Calculated properties

When Cs4KCuO2S [P4/mmm, tetragonal] is calculated with r2SCAN+rVV10, the quadrupole coupling size (K) is 12.3 MHz, the highest NQR line (K) is 6.17 MHz, the field gradient Vzz (Cu) is -11.1 ×10²¹ V/m², the field gradient's asymmetry (Cu) is 0.00, the quadrupole coupling size (Cu) is 59.1 MHz and the highest NQR line (Cu) is 29.5 MHz.